Computed values

SiMe3(OMe) adsorbed on α-cristobalite SiO2(101) with 2.4 OSiMe3 and 2.4 OH per nm², associative (non-dissociative) adsorption at 0.61 nm⁻² / RPA@PBEsol//r2SCAN+rVV10 (remark: not checked against measurements; distant slab atoms move, so it may depend on the cell's size; one of several forms of this termination) / adsorption energy (negative if bound) -0.37 eV